First-principles data

crystal & symmetry & case & method & remark & mean electron mass [m_e] \\
\hline
LuAlH6 & R-3m & - & r2SCAN meta-GGA & - & 0.29 \\
In₂MgSe₂Te₂ & C2, no. 5 & - & rSCAN & - & 0.18 \\
HgBe2Te3 & Imm2 & - & r2SCAN meta-GGA & doubtful & 0.45 \\
Mg₂O₇SrTi₂ & P1, no. 1 & - & DFT (PBEsol) & doubtful: it relaxed to a cell whose proportions differ from the given one's by over 8% & 1.82 \\
Ag₂AlInO₄ & P2/m, no. 10 & - & TASK & - & 0.44 \\
gamma-tellurium dioxide & - & -2% uniaxial strain parallel to [001] & DFT (PBEsol) & - & 0.61 \\
CdPbMg2O4 & Pmm2 & - & rev-vdW-DF2 & - & 0.51 \\
AlInO₈W₂ & P3̄m1, no. 164 & - & DFT (PBEsol) & doubtful & 2.39 \\
C16H4F6P2S2 & P-1 & - & r2SCAN meta-GGA & - & 3.55 \\
C₅H₃BrN₂O₂ & P1, no. 1 & at a pressure of 4 GPa & optB88-vdW & - & 1.87 \\
AgCNTe & Pnnm, no. 58 & - & LAK & - & 0.73 \\
C12H14N4O6Zn & P-1 & at 1 GPa & HSE06+D3(BJ) & - & 1.62 \\